DFT results

Cs2MgSi (space group Cmcm) / B3LYP / calculated band gap 1.13 eV
C26H12Br4GaS14 (space group P2_1/m, #11), biaxially strained by +1.6% in the (001) plane, cell otherwise fixed / r²SCAN+D3(BJ) / calculated band gap 0.00 eV
NbPt (space group Pnma, #62), using the NbCo cell parameters / HISS / calculated band gap 0.00 eV [experimental value: unstrained NbPt (phase not stated): band gap = 0 eV (a metal, no gap)]
XeF4 (xenon tetrafluoride) (space group I4/m, #87), +4.5% [001]/[110] shear strain / TASK / calculated band gap 4.59 eV
ordered Hg0.25Cd0.75Te0.25Se0.75 (space group R3m, #160) / PBE0-1/3 / calculated band gap 2.05 eV
ordered Mg0.5Zn0.5S (space group Cc, #9) / HSE06 / calculated band gap 3.85 eV
15R-SiC (space group R3m), +2.25% shear strain between [11-20] and [1-100] / r²SCAN+D4 / calculated band gap 2.13 eV [experimental value: unstrained SiC (15R, R3m): band gap = 3.0 eV (indirect)]
Fe2NiPdTe8 (space group C2/m), on the lattice of Fe2PdPtTe8 / PBEsol+DMFT / calculated band gap 0.00 eV
Rb5CuBiAs (space group R3m, #160) / PBEsol / calculated band gap 0.32 eV
CdAs2 (cadmium diarsenide) (space group I4_122, #98), biaxially strained by +2% in the (110) plane, cell otherwise fixed / HSE06 / calculated band gap 0.78 eV [experimental value: unstrained CdAs2 (I4122): band gap = 1.0 eV (approximate value, crystalline)]
NaCd2InSe4 (space group I-42m, #121), using the AgCd2InSe4 cell parameters / PBEsol / calculated band gap 1.08 eV
Sc6O (space group P-31m, #162), (0001) biaxial strain, ε = -1.2% / MS1 / calculated band gap 0.00 eV
aluminate sodalite Sr4Al6O12S / PBEsol / calculated band gap 3.26 eV
CsPbI2Br (space group Pmmm, #47) / HSE06@PBE / calculated band gap 2.85 eV
CsAlTe2 (space group C2/c, #15) / HSE06 / calculated band gap 2.83 eV
B19 WIr (space group Pmma), +1.2% uniaxial strain along [001] / HSE06 / calculated band gap 0.00 eV
CH2ClI (space group Pna21) / rVV10 / calculated band gap 3.11 eV
Pb3Sn3Se4Te2 (space group C2/m), +6.75% shear strain between [010] and [001] / SOGGA / calculated band gap 0.00 eV
ordered Ta0.2Nb0.8W (space group P4/mmm, #123) / optPBE-vdW / calculated band gap 0.00 eV
IrNi5 (space group P-62m, #189), 8 GPa / AM05 / calculated band gap 0.00 eV
C18H16N4O2 (space group P-1, #2), 6 GPa / HSE06+D3(BJ) / calculated band gap 2.25 eV
CeCoSb2 (space group P4/nmm, #129), biaxially strained by +1.6% in the (110) plane, cell otherwise fixed / r2SCAN / calculated band gap 0.00 eV
Cu2ZnSiS4 (copper zinc silicon sulfide) (space group Pc, #7), -1% uniaxial deformation along [100] / HSE06 / calculated band gap 3.16 eV [experimental value: unstrained Cu2ZnSiS4 (orthorhombic, wurtzite-derived, Pmn21): band gap = 2.94 eV]
Rh3NiGa2 (space group P-3m1, #164), -1% uniaxial deformation along [1-100] / PBEsol+DMFT / calculated band gap 0.00 eV
M'-lutetium tantalate (space group P2/c, #13), (100) biaxial strain, ε = -2% / PBEsol / calculated band gap 3.89 eV
SnZrS2Se2 (space group C2/m, #12) / optB88-vdW / calculated band gap 0.00 eV
K2AlH5 (space group P4/mmm, #123) / HSE06 / calculated band gap 3.28 eV
ordered Sc0.5Ga0.5N (space group R-3m, #166), using the InGaN2 cell parameters / evGW0@r²SCAN / calculated band gap 2.68 eV
Ca4GeTe2S3 (space group C2, #5), -0.8% uniaxial deformation along [100] / GLLB-SC / calculated band gap 3.35 eV
CrBi4Te7 (space group C2/m, #12), (010) biaxial strain, ε = +0.8% / PBEsol / calculated band gap 0.00 eV
C4H24Cl2N8NiO8Se4 (space group P-1, #2), using the C4H24Cl2N8NiO8S4 cell parameters / MGGAC / calculated band gap 2.81 eV
Li2YScTe4 (space group P-1, #2) / r2SCAN / calculated band gap 0.49 eV